| Compound | Space group | Case | Functional | Remark | Result |
|---|---|---|---|---|---|
| diffusion of the pair of substitutional Ti and a vacancy on Al sites along the Σ5 (310)[001] symmetric tilt grain boundary in CsCl-type RhAl | - | - | GGA-PBEsol | not checked against measurements | diffusion barrier along [001] 1.83 eV; diffusion barrier along [1-30] 3.81 eV; minimum migration barrier over directions, relative to the bulk value -1.01 eV; migration barrier in the easiest direction minus the bulk's, plus the segregation energy -1.82 eV |
| gaseous chlorine (Cl2) | - | Cl atom (bonded to Cl; one of 2 alike), single molecule in vacuum | all-electron r²SCAN ΔSCF on r²SCAN+rVV10 geometries | - | E_B(Cl 2p3/2) − E_B(Cl 2p3/2, Cl bonded to H in HCl gas) 0.51 eV |
| dinickel silicide (Ni2Si) | Pnma | Li dissolved, element-rich limits at μ_i = μ_i(pure element) or where a vacancy formation energy reaches zero, other compounds neglected | optB86b-vdW on r²SCAN geometries | not checked against measurements | equilibrium activation energy for diffusion by the interstitial mechanism, relative to its most stable site (Ni-rich limit) 3.93 eV; equilibrium activation energy for diffusion by the interstitial mechanism, relative to its most stable site (Si-rich limit) 3.62 eV |
| A-type lanthana | - | Cr-for-La substitution, M_tot = 1 μ_B at q = +2, M_tot = 2 μ_B at q = +1 | DD-r²SCAN | the host also self-traps holes; from an extrapolated curve; such barriers missed their lab check, and real ones can be far lower | classical hole capture barrier at charge +1 from the configuration coordinate diagram 0.02 eV |
| tetragonal HfO2:Mg,Nb (P42/nmc, 6.25% Mg and 12.5% Nb relative to all cations) | - | zero stress, one Hf26Nb4Mg2O64 special quasirandom structure (SQS) | r²SCAN+rVV10 | not checked against measurements; the tetragonal cell is distorted, and is tetragonal only on average; the cell is held, and may deform if free | mean optical dielectric constant 4.88 |
| reaction Ti(CH3CH(CH3)O)4* → Ti(CH3CH(CH3)O)3(CH3C(CH3)O)* + H* on Si-terminated C54-TiSi2(111) precovered with 3.3 N(CH3)2 per nm² | - | supercell area of 1.82 nm² | RPBE//rev-vdW-DF2 | it binds differently on the clean surface | ΔΔE_TS (covered − clean, each vs. gas phase) 0.25 eV |
| amorphous AlOF | - | ligand transfer F* + SiBr4 → Br* + SiFBr3, which hands Br to a top Al atom (originally bonded to 4 F and 2 O), 1.39 nm² cell | r²SCAN+rVV10 | one site of one small amorphous model; the starting site has a lower form | r(Br–Al) for the newly formed bond, product 2.75 Å |
| vacant O site near the interface of SiO2 on the (110) surface of Si0.75Ge0.25 strained to Si | - | distance to interface 1 = 0.3 Å, in a-SiO2, Si coordination number 2 | HSE06 | one site in one model; shallow levels aren't counted | stable charge from the valence band maximum to the conduction band minimum of Si0.75Ge0.25 0.00 e |
| 4H-silicon carbide | - | complex of interstitial H and a Ti-for-Si substitution, 4H polytype, charge 0, spin 1/2, on the quasi-cubic site of Si, about Cs symmetry, nucleus: Si with 4 C at 1.83 to 1.90 Å, 3.16 Å from the atom with the most spin, mean of 2 alike | DD-PBE0 on HSE06 geometries | this charge is never the stable one | N↑ − N↓ in the atom's Voronoi cell 0.004 electrons |
| regular O atom near the interface of amorphous SiO2 on rutile SnO2(101) | - | 1.9 Å into the amorphous SiO2 from interface 1, total charge +1, reaction: O-H → H on another O, sought towards the channel's middle | HISS + transition-state theory with a kT/h prefactor | one path at one site in one model; a route with other bond changes is lower; not checked against measurements | log10 of the forward rate constant (s⁻¹) from the ZPE-corrected barrier at 125 °C -0.4; log10 of the forward rate constant (s⁻¹) from the ZPE-corrected barrier at 400 °C 5.3; decadic logarithm of the ZPVE-corrected rate constant of the reverse reaction in s⁻¹ at 125 °C 10.0; decadic logarithm of the ZPVE-corrected rate constant of the reverse reaction in s⁻¹ at 400 °C 11.4 |
| vitreous Nb2O5 | - | reaction Nb-O + H2 → Nb-H + H-O of one molecule with one Nb-O bond, for one representative 2 Å Nb–O bond, attacked Nb coordinated by 6 O, leaving O by 2 Nb, Nb–O–Nb angle 163° | PBE0-D3(BJ) on r²SCAN+rVV10 geometries | a learned potential made the glass | theoretical HOMO–LUMO gap at Γ of the initial molecule-free cell 5.09 eV; theoretical Γ-point band gap of the supercell in the pre-reaction complex 5.11 eV |
| a Ga dangling bond (backed by two As and one O) with added F near the interface of Al2O3 on Ga-terminated GaAs(001) | - | 0.7 Å into the GaAs from interface 1, the upper cation-terminated (001) face of GaAs against Al2O3 | HISS | one site in one model; the site was built around H, so may be tight; a lower structure may be missing; the passivant also bonds to other atoms; not checked against measurements | energy of reaction for passivation, with the atomic chemical potential fixed by F2 molecules and E_F at the centre of the GaAs band gap (negative if energy is released) -4.69 eV; reaction energy for defect + HF → passivated defect + 1/2 H2 (negative if exothermic), Fermi level at midgap of GaAs -1.65 eV |
| bare Ge(100) p(2x2) slab with tilted dimers | - | one impact of a neutral 50 eV Ar atom, perpendicular incidence, impact site 0.1 Å from the centre of the largest hollow among the top atoms, path missing Ge (1.6 Å below the top) by 1.88 Å and Ge (3.0 Å below the top) by 0.26 Å, slab temperature 0 K, depth origin at the host's highest atom, increasing downward | r²SCAN molecular dynamics | one trajectory, not a mean | instantaneous separation r between the projectile and its nearest neighbour at 28.4 fs 1.34 Å; instantaneous separation r between the projectile and its nearest neighbour at 58.1 fs 2.87 Å; instantaneous separation r between the projectile and its nearest neighbour at 84.4 fs 3.01 Å; instantaneous separation r between the projectile and its nearest neighbour at 122.5 fs 3.65 Å; instantaneous separation r between the projectile and its nearest neighbour at 147.9 fs 4.18 Å |
| second transition state of HF2⁻-induced Sn-O bond cleavage, with NH4⁺ present, in the SnO2 cluster model Sn(OH)3-OSn(OH)3 in aqueous solution | - | 3 further explicit waters, etchant at 1 mol/L, its parts already together, a path on which the metal first binds the new group; at this point: Sn-F forms | ωB97M-V/SMD//B3LYP-D4 | - | Wiberg bond order (WBO) of the tin–oxygen bond to the leaving group 0.48; IAO partial charge of the central Sn 2.00 e; q_IAO(leaving O) -0.86 e; Wiberg index of the developing Sn···F bond 0.05 |
| aqueous-phase scission of the gallium–antimony bond in Ga(OH)2(H2O)-SbH2 (a molecular model for GaSb) by HF | - | 1 M etchant, 3 extra explicit solvent waters, competing path to the lowest found, bond from metal to incoming group forms first | ωB97M-V/C-PCM//B3LYP-D4 | this method missed its lab check; the metal has fewer neighbors than in many solids, so may react far more easily than its film; the metal may hold too few waters; ωB97M-V's barriers on metals are below measured ones | free energy of activation ΔG_act (25 °C, max. rise from reactants or any prior minimum) 123.1 kJ mol⁻¹ |
| wurtzite ZnO with Sn on 4.17% of the cation sites and compensating vacancies on 4.17% of the cation sites | - | stress-free, one quasi-random Zn44Sn2O48 cell | HSE06 on r²SCAN+rVV10 geometries | this method missed its lab check | theoretical band-gap energy (counting any defect levels) 2.21 eV |
| reaction Ru(CH2CHCHCH2)(PhEt)* → Ru(CH2CHCHCH2)* + PhEt* on Ru(10-15) precovered with 1.2 PhEt per nm² | - | 1.69 nm² cell, PhEt: ethylbenzene | rev-vdW-DF2 | this method missed its lab check on clean surfaces' barriers; the barrier may be too high, as the path starts above the reactants' lowest state; the saddle has no imaginary mode on a rigid slab | transition-state energy referenced to the vapour-phase reactant -4.01 eV |
| zinc-blende InP | F-43m | interstitial H, charge 0, spin 1/2, about C3v symmetry, nucleus: In with 3 P at 2.58 Å, with the most spin | HSE06 | this charge is never the stable one; the isotropic part lacks core polarization | isotropic hyperfine coupling constant a_iso for ¹¹⁵In 3591 MHz; ¹¹⁵In anisotropic HF coupling A_aniso (A∥ = A_iso + 2A_aniso) 110 MHz |
| Sn on Si's site near the interface of SiO2 on Si3N4 | - | 1.2 Å into the amorphous SiO2 from interface 2, at a site bonded to 1 N + 3 O | HSE06 | one site in one model; this method missed its lab check | spacing of the (q/q−1) and (q+1/q) charge transition levels, U_eff = ε(q/q−1) − ε(q+1/q), at q = -1 0.24 eV |
| gallium zinc oxide (amorphous, 2 Ga per 1 Zn) | - | H atom (neighbours Ga at 1.56 Å (which has 3 O), Zn at 2.24 Å (3 O); nearest O at 2.64 and 2.70 Å) at an O vacancy holding one H (charge +1; as H on metal; the missing O was bonded to 2 Ga and 1 Zn; nearest metals Ga at 1.8 Å, Zn at 2.1 Å, Ga at 2.7 Å, Ga at 3.6 Å and Ga at 3.6 Å) | r²SCAN | such values missed their lab check, which had only other elements; a learned potential made the glass | C_Q(²H) 0.074 MHz; asymmetry parameter η of the electric field gradient tensor 0.15 |
| gallium zinc oxide (amorphous, 1 Ga per 2 Zn) | - | O atom (neighbours Ga at 1.82 Å (which has 4 O), Zn at 1.92 Å (4 O), Zn at 1.94 Å (4 O)), defect-free, melt-quenched sample 3, broadened by 1 eV, energy scale aligned to the experimental peak of ZnO | r²SCAN with half a core hole | such values missed their lab check; a learned potential made the glass | oxygen K-edge XAS onset (0.25 Mb cross-section threshold) 532.17 eV; E_centroid (O K-edge XAS, 528–548 eV) 538.93 eV; position of the only O K-edge absorption peak 537.2 eV |
| the gas-phase dissociative electron attachment e⁻ + PtMe3(NH2) → PtMe2(NH2) + CH3⁻ | - | - | r²SCAN-D4//ωB97X-D3(BJ) | not checked against measurements | reaction threshold energy from thermochemistry at 0 K 1.96 eV |
| indium zinc oxide (amorphous, 5 In per 1 Zn) | - | In atom (bonded to 6 O; 3.71 Å from the defect) at an O vacancy (charge +2; the missing O was bonded to 3 In; nearest metals In at 1.9 Å, In at 2.1 Å, In at 3.0 Å, In at 3.6 Å and In at 3.7 Å) | LAK on r²SCAN geometries | such values missed their lab check, which had only other elements; a learned potential made the glass; includes a lasting rearrangement of the glass | indium-115 quadrupolar coupling C_Q 256 MHz |
| unmodified ZrO2(-111) in the monoclinic phase | - | ordered monolayer of the phosphonic acid C12H24F3O3P (R-PO(OH)2 → RPO3H* + H*, R = 12,12,12-trifluorododecyl, H* on a surface anion), Γ = 2.25 molecules nm⁻², 1/cell | rev-vdW-DF2 | this kind of calculation missed its lab check; protons moved, so the layer isn't quite the equation's product | monolayer thickness (top atom of the uncoated surface to top atom of the molecules, excluding H) 10.4 Å |
| amorphous Al2O3 on amorphous In3GaZn2O8 | - | O vacancy (charge 0; 6.8 Å into the amorphous In3GaZn2O8 from the interface; nearest its centre are O at 1.5 Å, Zn at 1.6 Å and Zn at 2.0 Å) in a stack | PBEsol on HSE06 geometries | atoms' shifts narrowly missed their lab check; one small model of the interface; includes a wider rearrangement of the stack; atoms move off their sites | defect-induced chemical shift of the oxygen 1s binding energy (initial state, one atom, lower-valued of 2 environments at 3.0 Å from the defect centre) -0.52 eV; defect-induced O 1s core-level binding energy shift (initial-state approximation, single atom at 3.0 Å from the defect centre, higher-valued of 2 groups there) -0.09 eV; defect-induced O 1s core-level binding-energy shift without final-state effects, for an individual atom 3.1 Å from the defect centre -0.09 eV; defect-induced In 3d core-level binding-energy shift without final-state effects, for an individual atom 3.2 Å from the defect centre 0.06 eV; defect-induced chemical shift of the oxygen 1s binding energy (initial state, one atom, lower-valued of 2 environments at 3.3 Å from the defect centre) -0.12 eV; defect-induced O 1s core-level binding energy shift (initial-state approximation, single atom at 3.3 Å from the defect centre, higher-valued of 2 groups there) 0.14 eV |
| clean Mo(110) surface | - | band of the C-H stretch of CH3 bonded to C (the lower in wavenumber of 2 such; one mode per cell) at the reacting site before the step Et* → CH2=CH2* + H* (earlier: Et is adsorbed alone), 1.1 nm² surface cell | GGA-PBEsol | not checked against measurements | infrared intensity per cell for polarization perpendicular to the surface 3.1 km/mol |
| carbon (C) | Fd-3m | complex of substitutional Be and substitutional B, charge 0, spin 1/2, about Cs symmetry, nucleus: C with 4 C at 1.53 to 1.56 Å, 2.43 Å from the atom with the most spin | PBEsol on HSE06 geometries | probably depends on the cell's size | ¹³C Fermi contact term a 7.72 MHz; axial component b of the carbon-13 hyperfine tensor (A∥ = a + 2b) 3.54 MHz; N↑ − N↓ in the atom's Voronoi cell 0.025 electrons |
| gaseous SnF3 | - | name: tin trifluoride | binary-encounter-Bethe (BEB) theory on G0W0 levels//ωB97X-D3(BJ) | not checked against measurements | electron-impact ionisation rate coefficient for Maxwellian electrons at kT = 2 eV 3.8e-17 m³/s; electron-impact ionisation rate coefficient for Maxwellian electrons at kT = 3 eV 4.9e-16 m³/s; electron-impact ionisation rate coefficient for Maxwellian electrons at kT = 5 eV 4.8e-15 m³/s; electron-impact ionisation rate coefficient for Maxwellian electrons at kT = 10 eV 3.3e-14 m³/s |
| bixbyite yttria | - | complex of a Hf-for-Y substitution and a Hf-for-Y substitution, Y site (6 × O, 2.25–2.33 Å), q = 0 | r²SCAN | such values missed their lab check, which had only other elements | initial-state ΔBE(Y 3d) vs. defect-free crystal (single atom at r = 2.9 Å from defect center) 0.21 eV; initial-state ΔBE(Y 3d) vs. defect-free crystal (single atom at r = 5.0 Å from defect center) 0.08 eV; initial-state ΔBE(Y 3d) vs. defect-free crystal (single atom at r = 5.7 Å from defect center) -0.23 eV |
| w-aluminum nitride | - | complex of an Y-for-Al substitution and a Ti-for-Al substitution, charge 0, spin 1/2, about Cs symmetry, nucleus: Al with 4 N at 1.87 to 1.90 Å, 3.17 Å from the atom with the most spin, mean of 2 alike | DD-PBE0 on HSE06 geometries | - | ²⁷Al quadrupolar coupling constant 1.90 MHz; N↑ − N↓ in the atom's Voronoi cell 0.004 electrons |
| rutile titania | P42/mnm | Co-for-Ti substitution, M_tot = 4 μ_B at q = -1, M_tot = 3 μ_B at q = -2 | r²SCAN | the spin is unsure; a lower electronic state was found; depends on the cell's size; such barriers missed their lab check, and real ones can be far lower | E_b,n (classical, CC diagram, q = -1 before capture) 0.28 eV; non-radiative electron-capture barrier by Marcus theory, starting from charge state -1 0.24 eV |
| hafnium diboride (HfB2) | P6/mmm | interstitial Mo | optB86b-vdW on r²SCAN geometries | not checked against measurements; may not be converged with the cell's size; it pushes an atom of B off its site | dissolution energy of Mo, referenced to bulk Mo 12.83 eV |